When Na2TlTaO4 [I-42m] is calculated with r²SCAN shifted to the HSE06 gap, the lowest photon energy with direct absorption coefficient α_dir ≥ 1 μm⁻¹ is 4.71 eV, the theoretical absorption onset relative to the band gap is 0.07 eV, the lowest photon energy with direct absorption coefficient α_dir ≥ 10 μm⁻¹ is 4.80 eV, the direct absorption coefficient at 589 nm is 0.00 per μm and the limiting efficiency of a 0.5-micrometre-thick solar cell based on the direct absorption spectrum is 0.0 %.

We ran r²SCAN+U+rVV10 on KLiMnI4 [I-4] and found that its maximum spin moment within an atomic sphere is 4.56 Bohr magnetons.